Calculated properties

formula; symmetry; theory; remark; result
Rh4La2CaSb3; No. 115; r²SCAN; -; g(EF) 0.51 per eV per atom
Cs2Mn3Se4; Ibam; r2SCAN+rVV10; -; average electron effective mass 3.40 m₀
MoNpBi2O8; No. 65; r²SCAN; -; "energy above the ground-state hull 178 meV/atom; atomization energy per atom 5.16 eV per atom; crystal density 8.12 g/cm3; DFT+SOC formation energy -1.968 eV per atom"
CoK5PoO2; No. 123; r2SCAN+rVV10; -; average electron effective mass 0.89 m₀
AuCu2GeTe4; No. 121; r2SCAN+rVV10; metallic, and in good metals electrons carry most of the heat; "K/G 3.25; longitudinal wave velocity 3.53 km s⁻¹; transverse speed of sound 1.65 km s⁻¹; mean acoustic wave velocity 1.85 km s⁻¹; θ_Debye 184 K; minimum lattice thermal conductivity 0.42 W/m-K"
Cs2RbHg2Br7; I4/mmm; r2SCAN+rVV10; -; formation energy per atom -1.30 eV per atom
BeLi2SiS4; No. 82; r²SCAN; -; formation energy per atom -1.22 eV per atom
Mn5W; No. 216; r²SCAN; -; "dNN(Mn–Mn) 2.35 Å; distance between the nearest tungsten and manganese atoms 2.80 Å"